Computed values

Calculations on SrSO4·H2O in C2/c with r2SCAN+rVV10 yield an average volume per atom of 13.8 A^3/atom. With r2SCAN+U, we obtain for F4FeLi2 in P21/c a formation enthalpy of -2.86 eV atom⁻¹. Calculations on GeSb4Se4 in P-3m1 with HSE06 with spin-orbit coupling yield a minimum direct gap minus fundamental gap from HSE06 with spin-orbit coupling of 0.04 eV and an Eg(HSE06) − Eg(HSE06+SOC) of -0.20 eV. With r²SCAN, we obtain for LaLiS2 in P3m1 a clamped-ion permittivity ε∞ computed with the r2SCAN functional of 4.63.